DFT results

hydroxylated α-Al2O3(0001), with 15.3 bridging OH per nm², O atom (in C4H10AlO3; bonded to 2 O) of the adsorbed product of the step O-AlEt2* + O3 → O-AlEt(CH2CH2-OOOH)* (earlier: AlEt3 monomer binds at O-H and loses Et as C2H6), coverage 0.73 per nm² / r2SCAN+rVV10 (remark: the product may have lower forms) / shortest bond length O-O 1.42 Å / longest bond length O-O 1.45 Å / height above the adsorbate-free surface's top heavy atom 3.1 Å